crystal & case & theory & remark & infrared band strength per cell for out-of-plane polarisation [km/mol] \\
\hline
α-cristobalite SiO2(101) with 4.9 single silanols per nm² & band of the bend of OH bonded to Ru and Si (one mode per cell) at the reacting site before the step O-Ru(C5H5)* + HCOOH → O-Ru(O2CH)* + CpH (earlier: RuCp2 binds at O-H and loses Cp as CpH), 1.6 nm² cell & PBEsol & not checked against measurements & 7.7 \\